First-principles data

Crystal & Symmetry & Case & Method & Result \\
\hline
orthorhombic Zr$_{3}$Cr$_{2}$Ga$_{6}$ & #59 & (001) face, top layer 2 Ga, then 2 Zr, 2 Ga and Zr & DFT (r2SCAN) & change in distance of the outermost Ga atoms from the slab midplane on relaxation -0.18 Å \\
FeAl6 & Cmcm & (111) surface, ending in Al over Al and Al & DFT (r2SCAN) & change in distance of the outermost Al atoms from the slab midplane on relaxation -0.13 Å \\